Co2Dy4Mg3 (space group P2/m); DFT (r2SCAN) (remark: 4f moments left out); magnetic moment per atom: 0.00 μB/atom
Ba2H6Mg (space group P-3m1); r2SCAN+rVV10; magnetic moment per atom: 0.00 μB/atom
Ag2F6Mn (space group P-3); r2SCAN+U; magnetic moment per atom: 0.33 μB/atom
LaN2 (space group C2/c); r2SCAN+rVV10; magnetic moment per atom: 0.00 μB/atom
AuRb3Sn4 (space group Pmmn); HSEsol; magnetic moment per atom: 0.00 μB/atom
CdCsLiTe2 (space group I-4m2); r2SCAN+rVV10; magnetic moment per atom: 0.00 μB/atom
Mn3Ni9Ga4 (space group P4/mmm); DFT (r2SCAN); magnetic moment per atom: 0.95 μB/atom
CaI3Rb (space group Pnma); DFT (r2SCAN); magnetic moment per atom: 0.00 μB/atom